formula, symmetry, method, "electrons per atom (filled shells, P 3p)", "band centre from the valence band top (filled shells, P 3p) [eV]", "electrons per atom (filled shells, O 2p)", "band centre from the valence band top (filled shells, O 2p) [eV]", "electrons per atom (filled shells, N 2p)", "band centre from the valence band top (filled shells, N 2p) [eV]"
Ca2PO3N, Pnma, r2SCAN meta-GGA, 1.1, -5.47, 5.2, -3.80, 4.6, -1.46